Simulation summary

* CrPt6Cu (Fm-3m): r²SCAN enthalpy of formation -0.22 eV atom⁻¹
* KPbInCl4 (I4mm): r2SCAN+rVV10 enthalpy of formation -1.46 eV atom⁻¹
* Yb3Co2H12 (P-3m1): r²SCAN enthalpy of formation -0.51 eV atom⁻¹
* MnRhTiSe4 (Cm): r²SCAN ρλ product along the least favorable axis 105 ×10⁻¹⁶ Ω m², charge-current spin polarization Pj -56 %